rVV10 gives Na<sub>3</sub>Sr<sub>3</sub>AsSb<sub>2</sub> (No. 189) a hole mass (harmonic mean over directions) of 0.216 m_e, a shear modulus (Hill average) of 22.91 GPa, a Young's modulus (Hill average) of 55.32 GPa, an elastic constant C11 of 57.62 GPa and an elastic constant C12 of 15.91 GPa.

BLYP predicts that LiTlSSe (No. 24) has a hole mass (harmonic mean over directions) of 0.438 m_e.

r2SCAN+rVV10 gives PbAg2SiSTe3 (Cm) (remark: doubtful) a hole mass (harmonic mean over directions) of 0.422 m_e.

TM gives Ag<sub>2</sub>CdZrTe<sub>4</sub> (No. 121) a hole mass (harmonic mean over directions) of 0.829 m_e.